DFT results

Task: estimate the r2SCAN meta-GGA result for AlRhNpO6 (space group P42nm).
Answer: formation enthalpy -2.5 eV/atom

Q: What does r2SCAN meta-GGA give for monoclinic CsAc(SeO3)2 (space group C2/c, monoclinic)?
A: The formation enthalpy is -1.9 eV/atom.